DFT results

A (11$\bar{2}$0) slab of MgHg$_{3}$ZnTe$_{5}$ (R3m) (6.8 Å thick film) was studied in r2SCAN, where its surface energy equals 0.23 J m-2.
A Te substitutional on Se ($\mathrm{Te_{Se}}$) (site 1 of 3) in La$_{8}$As$_{3}$Se$_{5}$ (R$\bar{3}$m) (1-in-10 replacement) was studied in HSE06, where its substitution energy E$_{sub}$ equals 0.96 eV.